First-principles data

Within DFT (r2SCAN), Ca2Ni4RhSb3 [P-4m2] is found to have a volume of 18.4 Å³ per atom.
Ca₃Mg₂Cu₂As₄ [P3̄m1, #164] was studied in DFT (r2SCAN), where its volume equals 21.3 Å³ per atom.